- Sr₂PbSnO₆ (P2₁/c), under 8 GPa: HSE12 calculated bandgap energy 3.17 eV
- InBSb₂ (P-4m2), uniaxial strain ε = +2% along [100]: r²SCAN c lattice constant 12.19 angstrom, density 5.881 g/cm³, average distance from each atom to its closest neighbor 2.525 angstrom, shortest B–neighbor distance in the first coordination shell 2.378 angstrom, longest B–X distance (X = first-shell neighbor) 2.415 angstrom, average lateral strain -0.542 %